TcCl3 in C2/m, no. 12; TASK; density of states N(E) averaged over approximately E_F ± 0.2 eV 0.857 states/eV per atom